Computed values

* clean hexagonal La2O3(0001), C atom (in C2H6N; bonded to 3 H and N, and to La of the surface; C-N 1.45 Å, C-surface La 3.11 Å) of the adsorbed product of the step Hf(NMe2)4 → Hf(NMe2)3* + NMe2*, areal coverage of 0.83 per square nanometer: r2SCAN on r2SCAN+rVV10 geometries (remark: the product may have lower forms; a little less sure, as it converged slowly) QTAIM charge of C in the presence of the core hole, including the hole's charge -0.77 e, core-hole-induced increase in the adsorbate's Bader electron count (overestimates CT) 0.16